Calculated properties

crystal & space group & method & elastic Debye temperature [K] \\
\hline
LuS2 & C2/m & PBEsol & 285.6 \\